{"compound": "pristine Ru(0001)", "system": "C atom (bonded to O and Co; one of 2 alike) of intact adsorbed dicobalt hexacarbonyl tert-butylacetylene, 0.63 nm⁻² coverage", "method": "RPBE ΔSCF on r2SCAN+rVV10 geometries", "remark": "not checked against measurements; partly dissociated, with a bond stretched by over 18%", "core-level C 1s binding-energy shift (relative to C bonded to O and Co in gaseous CCTBA, a mean over 6 such atoms, after adding the adsorbate-free surface's work function) [eV]": -2.33}
{"compound": "wet-etch step in which H3PO4 in water breaks the In-N bond of the InN cluster model InCl2(H2O)-NHIn(OH)2(H2O)", "system": "3 additional explicit water molecules, 1 M etchant, pathway in which the metal first binds the incoming group", "method": "r2SCAN-D4/SMD//B3LYP-D4", "remark": "this method missed its lab check; includes the metal's uptake of water; the metal may hold too few waters; forms with a further bridge, which can be much lower, were left out", "Gibbs free energy of the product complex relative to the separated reactants at 25 °C [kJ/mol]": -105.3}
{"compound": "gaseous Ta(CH2SiMe3)Cl4", "system": "name: tetrachloro(trimethylsilylmethyl)tantalum", "method": "binary-encounter-Bethe (BEB) theory on Hartree-Fock orbitals with an ωB97M-V threshold", "remark": "not checked against measurements", "maximum total electron ionization cross section σ_max [Å²]": 29.5, "E(σ_max) for electron-impact ionization [eV]": 72}
{"compound": "Al1 N1", "space_group": "P63mc", "system": "ordered C-for-Al substitution (1 per 8 Al sites), wurtzite-derived Al7CN8 supercell, neutral, Cm, under (10-10)[-12-10] shear, other stress components fully relaxed", "method": "RPBE", "remark": "the cell distorts with no load, and only one orientation of that was followed", "τ_true at shear strain γ = 18.8% [GPa]": 12.7, "τ_true at shear strain γ = 21% [GPa]": 12.3, "τ_true at shear strain γ = 24.5% [GPa]": 3.72}
{"compound": "layered hexagonal phase of AlN with hafnium on 6.25% of the cation sites and a compensating cation-vacancy concentration of 2.08% of those sites, constrained to stay flat", "system": "εxx = εyy = +1% referred to the wurtzite phase's (0001) plane, one SQS realization, Al44Hf3N48", "method": "r2SCAN+rVV10", "Bader charge of Al (average) [e]": 2.52, "Bader charge of Hf (average) [e]": 2.34, "Bader charge of N (average) [e]": -2.46}
{"compound": "monoclinic HfO2", "space_group": "P21/c", "system": "vanadium (V, which isn't a vacancy) on Hf's site, charge 0, spin 1/2, about C1 symmetry, nucleus: Hf with 7 O at 2.03 to 2.26 Å, 3.19 Å from the atom with the most spin", "method": "PBEsol on HSE06 geometries", "integrated spin magnetization in the atom's Voronoi volume [electrons]": 0.002}
{"compound": "O at a subsurface interstitial site of the Al/Co-terminated CoAl(110) surface", "system": "O coverage 4.4 atoms/nm² (3 per cell), most weakly bound atom at its most stable site 2.15–4.3 Å below the surface, the rest staying adsorbed", "method": "rev-vdW-DF2", "remark": "magnetic, but relaxed without spin", "maximum host-atom displacement induced by all O atoms in the cell [angstrom]": 0.61, "total host strain energy E_strain from all O atoms in the cell [eV]": 2.18}
{"compound": "Si(100)-(2×1), with one Cl on each dimer atom", "system": "one impact of a neutral 50 eV Ar atom, incident at 75° from the normal, on a line that passes 0.97 Å from Cl 1.9 Å above the top and 0.70 Å from Cl 1.9 Å above the top, slab at 0 K", "method": "r2SCAN molecular dynamics", "remark": "one trajectory, not a mean", "kinetic energy of the remaining atoms at the end of the simulation (567 fs) [eV]": 1.35, "end-of-run PE gain (after 567 fs) [eV]": 1.07, "cumulative energy removed by heat-bath damping at the end of the run (t = 567 fs) [eV]": 3.04}
{"compound": "a shorted capacitor of tetragonal (P4mm) PbZr0.5Ti0.5O3 (001) between Al(001) electrodes", "system": "16 cation planes thick, ending in (Zr,Ti)O2 below and PbO above, ordered alloy, fcc Al strained to fit the film, abrupt single-domain model, polarized toward the top interface, planes counted from the interface that the polarization points away from", "method": "r2SCAN+rVV10", "remark": "not checked against measurements; an electrode reconstructed", "average atoms-in-molecules (AIM) charge per cation in cation layer 1 [e]": 2.34, "average atoms-in-molecules (AIM) charge per cation in cation layer 2 [e]": 1.38, "average atoms-in-molecules (AIM) charge per cation in cation layer 3 [e]": 2.44, "average atoms-in-molecules (AIM) charge per cation in cation layer 4 [e]": 1.39, "average atoms-in-molecules (AIM) charge per cation in cation layer 5 [e]": 2.45, "average atoms-in-molecules (AIM) charge per cation in cation layer 6 [e]": 1.39}
{"compound": "a-In-Zn-O (cation ratio In:Zn = 1:5)", "system": "Zn atom (with a share of the trapped electrons; neighbours O at 1.95 and 1.97 Å; nearest metal Zn at 2.36 Å; 2.09 Å from the defect) at an O vacancy (charge 0; the missing O was bonded to 1 In and 3 Zn; nearest metals Zn at 1.6 Å, Zn at 2.1 Å, Zn at 2.3 Å, In at 2.6 Å and Zn at 3.3 Å)", "method": "HSE06 on r2SCAN geometries", "remark": "such values missed their lab check; a learned potential made the glass", "⁶⁷Zn quadrupole coupling C_Q (eQV_zz/h) [MHz]": 43.3, "asymmetry ηQ of the quadrupole coupling tensor": 0.27}
{"compound": "substitutional Mn on Al sites at the RuAl(110)/TiN(111) interface (N-terminated TiN)", "system": "solute at its lowest-energy site, one per 1.64 nm², with TiN strained 1.7% and -1.2% to fit a 13:21 surface-cell match at 11.3° rotation", "method": "r²SCAN", "remark": "an idealized interface, with no sites tried inside the TiN", "closest Mn-N separation at the solute atom [angstrom]": 2.11, "closest Mn-Ru separation at the solute atom [angstrom]": 2.59, "closest Mn-Ti separation at the solute atom [angstrom]": 2.83, "Bader charge on the Mn solute atom [e]": 0.96, "μ_Hirshfeld(Mn solute) [μ_B]": 3.41, "V_Voronoi of the Mn solute [Å^3]": 12.5}
{"compound": "the reaction 9/4 Pt(s) + O3(g) → 3/4 Pt3O4(s)", "method": "r2SCAN+rVV10//rev-vdW-DF2", "remark": "not checked against measurements", "ZPE-uncorrected reaction energy (electronic energies only) [eV]": -4.86, "ΔG_rxn (200 °C, each gas at 1 bar) [eV]": -3.79, "ΔG_rxn (300 °C, each gas at 1 bar) [eV]": -3.58, "ΔG_rxn (400 °C, each gas at 1 bar) [eV]": -3.38}
{"compound": "N_O near the interface of the SiO2-capped polar faces of Al0.25Ga0.75N", "system": "1.1 Å deep in a-SiO2 beyond interface no. 1 (metal-polar Al0.25Ga0.75N(0001)), 1 Al and 1 Si around the site", "method": "HSE06", "remark": "one site in one model", "net spin polarization N↑ − N↓ in charge state 0 [μ_B]": 1, "d_min of the N atom (bond to Si, q = 0) [angstrom]": 1.705, "intrinsic atomic orbital (IAO) partial charge of N in charge state 0 [e]": -0.79, "maximum on-site spin moment from Hirshfeld partitioning, on N, charge state 0 [μ_B]": 0.75}
{"compound": "Ga1 N1", "system": "Li-B pair (Li_i–B_Ga), charge +1, Cs symmetry, local vibrational mode: the 2nd highest of 9", "method": "r²SCAN", "remark": "may lie within the host's longitudinal optical band", "harmonic isotope shift for ⁷Li → ⁶Li substitution at the defect Li site [cm-1]": 23.1, "Δω_harm (¹¹B→¹⁰B at defect B) [cm-1]": 3.3, "isotopic shift in harmonic frequency on replacing ¹⁴N with ¹⁵N at a site 1.79 Å from the defect's B [cm-1]": -7.6}
{"compound": "MoP", "space_group": "P-6m2", "system": "free-standing 0.65 nm thick (11-20) film, 4 atomic layers, with 5.6 Cl atoms/nm² adsorbed in an ordered layer on the top face, 300 K, current along [0001]", "method": "r²SCAN", "remark": "not checked against measurements; magnetic here, unlike the bulk, perhaps spuriously; functionals differ widely on its moments; the adsorbed atoms are so close that they probably repel and overlap", "Sharvin conductance per unit width with EF shifted by -0.2 eV [G₀/nm]": 4.30, "Sharvin conductance per unit width with EF shifted by -0.1 eV [G₀/nm]": 4.01, "Sharvin conductance per unit width with EF shifted by +0.1 eV [G₀/nm]": 3.85, "Sharvin conductance per unit width with EF shifted by +0.2 eV [G₀/nm]": 4.24}
{"compound": "gaseous Mg2(C9H20NSi)4 in the saturated vapor over solid Mg2(C9H20NSi)4 (C9H20NSi has SMILES C[Si](C)(C)[N-]C1CCCCC1)", "system": "crystal of discrete molecules packed in P-1, 1 f.u. in the primitive cell", "method": "PBE0-D4//rev-vdW-DF2", "remark": "the same calculation in rev-vdW-DF2 missed its lab check on differences between like compounds; melting and decomposition are ignored; this method overstates metal-organics' vapor pressures, on average over tenfold; a very soft mode may overstate the entropy and pressure", "mole fraction x at the 1 Torr vapor-pressure temperature": 0.60}
{"compound": "a single Al adatom on Rh(111) under 3% of biaxial tension", "method": "PBEsol", "remark": "not checked against measurements", "activation energy for adatom hopping along the easiest direction [eV]": 0.247}
{"compound": "the transition state of the gas-phase reaction Ru(dmbd)(CO)2 + Si(CH3)(OSiH3)3 → Ru(Si(OSiH3)3)(dmbd)(CH3)(CO)2", "system": "singlet path; second reactant: a molecular model of a methyl; surface modeled: a low-k organosilicate; dmbd: 2,3-dimethylbutadiene", "method": "ωB97X-D3(BJ)", "length of the breaking Si–C bond [angstrom]": 1.99, "bond order (Mayer) of the Si–C bond undergoing cleavage": 0.77, "Ru-Si distance (forming bond) [angstrom]": 2.58, "BO_Mayer(Ru–Si) of the forming bond": 0.46, "Ru-C distance (forming bond) [angstrom]": 2.40, "BO_Mayer(Ru–C) of the forming bond": 0.37}
{"compound": "a bilayer of H-MoSTe (S-Mo-Te from the bottom) sliding from AbA BcB to AbA CaC stacking", "system": "sites lettered from the bottom, anions in capitals", "method": "HSE06-D3(BJ) on r2SCAN+rVV10 geometries", "remark": "not checked against measurements; rough, as the gap is nearly or fully closed", "shift in the vacuum electrostatic potential step, Δ(V_above − V_below) [mV]": 95.9, "switchable 2D polarization (half the absolute change in out-of-plane dipole moment per unit area) [pC/m]": 0.425}
{"compound": "gaseous In(NCO)", "system": "name: (isocyanato)indium", "method": "binary-encounter-Bethe (BEB) theory on G0W0 levels//ωB97X-D3(BJ)", "remark": "not checked against measurements", "electron-impact total ionization cross section (TICS) at 70 eV [Å²]": 9.16, "electron-impact total ionization cross section (TICS) at 100 eV [Å²]": 9.20, "electron-impact total ionization cross section (TICS) at 200 eV [Å²]": 7.78, "electron-impact total ionization cross section (TICS) at 500 eV [Å²]": 4.87, "electron-impact total ionization cross section (TICS) at 1000 eV [Å²]": 3.05}
{"compound": "a-In-Ga-O (cation ratio In:Ga = 1:2)", "system": "In atom (neighbours O at 2.03, 2.19, 2.32, 2.34 and 2.37 Å; nearest metal Ga at 3.19 Å; 1.83 Å from the defect) at an O vacancy (charge +1; the missing O was bonded to 1 In and 2 Ga; nearest metals Ga at 1.6 Å, In at 1.8 Å, Ga at 2.6 Å, Ga at 3.3 Å and In at 3.4 Å)", "method": "r²SCAN", "remark": "not checked against measurements; a learned potential made the glass; this method's Ga and In couplings were 30 to 70% too small in two measured radicals; the isotropic part lacks core polarization; this form is never the stable one in HSE06", "¹¹⁵In isotropic hyperfine coupling constant [MHz]": 1137, "principal ¹¹⁵In hyperfine coupling constant of least magnitude [MHz]": 1081, "¹¹⁵In hyperfine coupling tensor principal component (intermediate in magnitude) [MHz]": 1087, "largest-magnitude eigenvalue of the In-115 hyperfine matrix [MHz]": 1244}
{"compound": "In on S's site in free-standing monolayer 1T-SnS2", "method": "HSE06", "remark": "the same atoms are lower as another defect; such sites, shapes and spins missed their lab check", "net magnetic moment from spin at q = +1 [μ_B]": 0.0, "nearest-neighbor distance of the In atom (to S) in the +1 charge state [angstrom]": 2.85, "height of the In atom above the outermost atomic plane (q = +1) [angstrom]": 1.82, "Bader (QTAIM) charge of the In atom, q = +1 [e]": 0.72, "net magnetic moment from spin at q = 0 [μ_B]": 1, "nearest-neighbor distance of the In atom (to S) in the 0 charge state [angstrom]": 2.92}
{"compound": "hexagonal Si2 Ta1", "space_group": "P6222", "system": "freestanding (10-10) thin film (t = 1.2 nm), 17 atomic layers, symmetric Si termination, as-cut d12 = 0.66 Å to the subsurface Si layer", "method": "PBEsol on rescaled r2SCAN geometries", "remark": "this method missed its lab check on elements' work functions", "work function [eV]": 4.49}
{"compound": "amorphous indium gallium zinc oxide with an atomic ratio of In:Ga:Zn = 1:3:2", "system": "O atom (bonded to 2 Ga and 1 Zn; 3.08 Å from the defect) at an O vacancy (charge 0; the missing O was bonded to 2 Ga and 1 Zn; nearest metals Ga at 1.7 Å, Ga at 1.7 Å, Zn at 2.8 Å, Ga at 3.2 Å and Ga at 3.3 Å)", "method": "r²SCAN", "remark": "such values missed their lab check; a learned potential made the glass", "¹⁷O NMR quadrupolar coupling parameter C_Q [MHz]": 5.37, "asymmetry ηQ of the quadrupole coupling tensor": 0.66}